{"formula": "CH3CHCHC* on Ni(111)", "xc": "rev-vdW-DF2", "shortest adsorbate-to-substrate C–Ni bond distance [Å]": 1.84, "max. C-C bond length (adsorbate) [Å]": 1.51, "max. C-H bond length (adsorbate) [Å]": 1.11}
{"formula": "CH3N(CH)CH3 adsorbed on Al/Ni-terminated NiAl(110)", "xc": "rev-vdW-DF2", "shortest adsorbate-to-substrate C–Ni bond distance [Å]": 1.98, "shortest adsorbate-to-substrate C–Al bond distance [Å]": 2.02, "shortest adsorbate-to-substrate N–Al bond distance [Å]": 2.04, "max. C-N bond length (adsorbate) [Å]": 1.50}
{"formula": "CH2NC adsorbate on Ni-terminated δ-Ni2Si(100) (lattice axes b < a < c)", "xc": "rev-vdW-DF2", "shortest adsorbate-to-substrate C–Ni bond distance [Å]": 1.83, "max. C-N bond length (adsorbate) [Å]": 1.41, "C–H bond distance in the adsorbate [Å]": 1.10}